Calculated properties

- W6Se3S in Amm2: OFR2 (remark: doubtful: it includes the strain energy of another functional's geometry) energy of mixing from W3S2 and W3Se2 in the I4/mmm structure 24.01 meV/atom
- W6SeS3 in Amm2: HISS (remark: doubtful: it includes the strain energy of another functional's geometry) energy of mixing from W3S2 and W3Se2 in the I4/mmm structure 17.67 meV/atom
- W3SeS in Cmcm: rVV10 (remark: doubtful: the cell and its end members may not have kept one structure) energy of mixing from W3S2 and W3Se2 in the I4/mmm structure 0.271 meV/atom